DFT-PBEsol predicts that Cu substitution for Ni at the Σ11 (113)[1-10] symmetric tilt GB in fluorite NiSi2 (solute coverage of one atom per 0.72 nm²) (remark: not checked against measurements) has a minimum segregation energy over all sites, relative to a substitutional site in bulk NiSi2 (negative if bound) of -0.47 eV.